Computed values

[transition-state theory on rev-vdW-DF2//r2SCAN+rVV10] Cu2O(100) with 5.6 bridging OH per nm² (a model of copper's native oxide), reaction O-H* + HfCl4 → O-HfCl3* + HCl at a full inhibitor layer of ethanol (bound by EtOH + OH* → C2H5O* + H2O; 5.6 per nm²), less one molecule per cell,, 1.43 nm² cell, gas at 10 Pa (remark: not checked against measurements; with estimated vibrations): log10 of the forward rate constant from the adsorbed state (s⁻¹) at 250 °C = 5.4
[HSE06-D3(BJ)//r2SCAN+rVV10 with a ωB97M-V cluster correction] Ge(100)-(2×1), with one Cl on each dimer atom, etch step (*Ge)GeCl3 + Cl(g) → *Ge• + GeCl4(g) (Cl• breaking the last Ge-Ge back bond; once the site has reacted with 2 Cl2), 1.28 nm² cell (remark: r2SCAN+rVV10 missed its lab check on barriers; includes the strain of a crowded layer; semilocal DFT tends to lower or remove radicals' barriers; without the halogen atom's spin-orbit coupling): transition-state energy relative to the separated reactants = 0.27 eV
[HSE06] β-silicon nitride (P63/m, No. 176), V_N–O_N center, charge +1, spin 1/2, on the N site with 3 Si at a mean 1.73 Å and the N site with 3 Si at a mean 1.74 Å, about Cs symmetry, nucleus: N with 3 Si at 1.71 to 1.75 Å, 3.6 Å from the atom with the most spin, mean of 2 alike (remark: this charge is never the stable one): smallest-magnitude principal value of the ¹⁴N hyperfine tensor = 6.41 MHz, ¹⁴N A-tensor eigenvalue of intermediate magnitude = 6.52 MHz, A(¹⁴N) principal value (largest in magnitude) = 10.1 MHz, core-polarization contribution to the ¹⁴N isotropic hyperfine coupling constant = -0.94 MHz
[HSE06 ΔSCF on r2SCAN geometries] ordered Hf0.5Zr0.5O2 (Pc, No. 7), Pt_Hf defect, polar orthorhombic phase, Hf and Zr in alternate (001) planes, charge 0, atom: O with 1 Hf at 2.01 Å and 2 Zr at 2.02 to 2.13 Å, 2.9 Å from the defect (remark: such values missed their lab check): oxygen 1s core-electron binding energy minus its value at the same site in the defect-free lattice = -0.63 eV, O 1s XPS chemical shift vs. the mean of all oxygen sites in the defect-free crystal = -0.39 eV
[r2SCAN] self-trapped holes (a peroxide at charge +2) in amorphous Ga-Zn oxide (Ga:Zn = 5:1), charge +2, as a peroxide ion, with O bonded to Ga at 1.92 Å, Ga at 2.15 Å, and O bonded to Zn at 1.91 Å, Zn at 2.16 Å (remark: a learned potential made the glass; the holes would rather be in the valence band): bond distance R_O–O = 1.513 Å, highest harmonic wavenumber of the defect with the host atoms frozen = 812 cm⁻¹, mean Bader charge on those oxygen atoms = -0.71 e
[optB88-vdW//rev-vdW-DF2] Ru(cyclo[CH2CHCHCHCHCH]) on the Ru(10-15) surface (remark: the same calculation in rev-vdW-DF2 missed its lab check): E_f [reference phases: Ru(s), CH4(g), H2(g)] = 4.15 eV
[ωB97M-V//r2SCAN+rVV10] otherwise H-covered 4H-SiC(000-1) with bilayer steps, reaction CH3* + H* → CH2* + H2(g) (elimination from an adsorbed fragment; the group's H leaves with the other site's H, and its C atom bonds to that site) at an atom of a step's edge and the lower terrace's nearest (Si-CH3 and C-H), 2.62 nm² cell (remark: not checked against measurements): activation barrier = 4.87 eV, reverse activation energy from the adsorbed products = 2.26 eV
[transition-state theory on r2SCAN+rVV10] amorphous SiO2 slab terminated by 4.1 F per nm², reaction MoCl5 → MoCl4* + Cl*, supercell area 1.45 nm², p_gas = 10 Pa (remark: this method missed its lab check on sticking probabilities; one patch of a glass that a learned potential made; the slab has a lower form; with estimated vibrations): log10 of the pre-exponential factor for the reaction from the adsorbed state in s⁻¹ at 250 °C = 12.0, log10 of the forward rate constant from the adsorbed state (s⁻¹) at 250 °C = -13.8
[PBEsol] Si0.5Ge0.5(100)-(2×1) at 1 ML H coverage (one H on each dimer atom), band of the rock of CH3 bonded to N (the 2nd highest in wavenumber of 3 such; 3 modes per cell) at the reacting site after the step Si-H* + Hf(NMe2)4 → Si-Hf(NMe2)3* + HNMe2, 1.2 nm² supercell (remark: one random arrangement of the alloy; the product may have lower forms): intensity-weighted mean harmonic frequency = 1098 cm⁻¹
[r2SCAN+rVV10] perovskite SrTiO3 with 3 Ba for Sr in 4 formula units, lowest arrangement found, stress-free, space group Pm (remark: not checked against measurements; a lower form of the perovskite cell exists): average bond length at the Ba sites = 2.818 Å, shortest Ba bond length = 2.750 Å, effective coordination number of Ba = 11.9, maximum Ba displacement from the ideal position = 0.09 Å, average bond length at the Sr sites = 2.780 Å, shortest Sr bond length = 2.692 Å
[scalar-relativistic LDA] free pair of neutral titanium and iron atoms, lowest state found, impact parameter b = 0, vs. Ecm (remark: not checked against measurements): apsis of the collision at 1 eV = 1.278 Å, apsis of the collision at 3 eV = 1.249 Å, apsis of the collision at 10 eV = 1.175 Å, apsis of the collision at 30 eV = 1.053 Å, apsis of the collision at 100 eV = 0.865 Å, apsis of the collision at 300 eV = 0.684 Å
[r2SCAN] additional O atom in a-W2C, energetically preferred site, mean of the cells (remark: a learned potential made the glass): distance from O to the nearest host atom = 2.08 Å, coordination number of O = 4.7
[ωB97M-V without VV10//ωB97X-D3(BJ)] gaseous SiMe3(NH2), name: aminotrimethylsilane (remark: not checked against measurements): mean static electronic polarisability = 11.0 Å^3
[r2SCAN ΔSCF on r2SCAN+rVV10 geometries] adsorbate-free Si(100) with buckled Si-Si dimers in a p(2×2) arrangement, C atom (bonded to 3 H and In; one of 3 alike) of intact adsorbed InMe3, coverage 0.85 × 10¹⁴ cm⁻² (remark: its lab check passed, but had no case like this; at best metastable, as a reacted form is lower): C 1s BE (vs. E_vac of the adsorbate-free surface, one-point calibration to experiment) = 287.27 eV
[LDA] wurtzite AlN with 8.33% La on the cation sublattice, 0 GPa, one Al44La4N48 quasirandom supercell, lowest of the unconstrained ferroelectric switching paths found, 48 formula units (remark: not checked against measurements): switching barrier Eb = 60.8 meV per formula unit
[HSE06 on r2SCAN geometries] amorphous InGaZnO4 (cooled at 270 K/ps), O atom (bonded to 3 In and 1 Ga; 3.48 Å from the defect) at an O vacancy (charge +2; the missing O was bonded to 2 In and 1 Ga; nearest metals In at 2.6 Å, In at 2.6 Å, Zn at 2.8 Å, In at 2.9 Å and Ga at 3.1 Å) (remark: such values missed their lab check; a learned potential made the glass): electric quadrupole coupling constant C_Q of the O-17 nucleus = -1.12 MHz
[r2SCAN+rVV10] wurtzite Al0.75Sc0.25N co-doped with Ca (2.08% of cation sites) and Zr (2.08% of cation sites), zero stress, single Al34Sc12ZrCaN48 SQS, homogeneous polarization switching via the nonpolar h-BN-like phase (remark: not checked against measurements): switching barrier Eb = 117.6 meV per formula unit, E_reversed − E_initial (dopants fixed in place) = 10.2 meV per formula unit, spontaneous polarisation along c, taken as half the switched charge = 114.3 μC/cm2
[RPBE//rev-vdW-DF2] layer of I adatoms on the Si-terminated (112) surface of tetragonal MoSi2, 1.24 nm² surface supercell (remark: not checked against measurements): mean energy of formation per adsorbate from I2(g) at 0.8 per nm² = -1.32 eV, mean energy of formation per adsorbate from I2(g) at 1.6 per nm² = -1.30 eV, mean energy of formation per adsorbate from I2(g) at 3.2 per nm² = -1.21 eV, mean energy of formation per adsorbate from I2(g) at 4.8 per nm² = -1.12 eV
[rev-vdW-DF2] lone zinc adatom on suspended monolayer 1H-TaS2 with a tantalum monovacancy (remark: not checked against measurements; leaving the opening costs more): through-plane migration barrier across the sheet from the deepest site = 0.87 eV
[RPBE//rev-vdW-DF2] the reaction CH2CN* → CH2* + CN* on Ni-terminated δ-Ni2Si(100) (axes b < a < c) (remark: not checked against measurements): ΔE_rxn (species adsorbed separately) = 0.47 eV
[r2SCAN + T-matrix and Boltzmann transport] monoclinic zirconia, Sn_Zr defect, uncharged defects at 1E20/cm3, mean over crystal directions (remark: this method missed its lab check; the host's anharmonic force constants fit less well than usual): κph at 300 K for a 20 nm phonon-boundary scattering length = 4.94 W m⁻¹ K⁻¹, κph at 300 K for a 100 nm phonon-boundary scattering length = 7.07 W m⁻¹ K⁻¹, κph at 300 K for a 1000 nm phonon-boundary scattering length = 9.12 W m⁻¹ K⁻¹
[HSE06] wurtzite GaN (P63mc), vacancy of Ga next to a vacancy of N, charge +3, spin 3/2, about Cs symmetry, nucleus: N with 4 Ga at 1.93 to 1.96 Å, 2.99 Å from the atom with the most spin, mean of 2 alike (remark: a state with opposed spins is lower; the ground state is unsure): isotropic part of the nitrogen-14 hyperfine tensor = 1.56 MHz, dipolar hyperfine coupling T of ¹⁴N (A∥ = A_iso + 2T) = 0.81 MHz, ¹⁴N quadrupole coupling constant e²qQ/h = 0.21 MHz, asymmetry parameter η = 0.50, atomic spin population (Voronoi partitioning) = 0.042 electrons, Ns↑ − Ns↓ in the atom's PAW sphere = 0.002 electrons
[ωB97M-V//ωB97X-D3(BJ)] gas-phase dissociative electron attachment e⁻ + SiH2(OMe2) → SiH(OMe2) + H⁻ (remark: not checked against measurements): thermodynamic threshold energy at 0 K = 2.60 eV
[r2SCAN-D4//ωB97X-D3(BJ)] gaseous IrF3(NH2)⁺, triplet, cation of: amidotrifluoroiridium (remark: a ground state's spin is unsure): singlet–triplet splitting ΔEST (singlet minus triplet, no ZPE) = 0.37 eV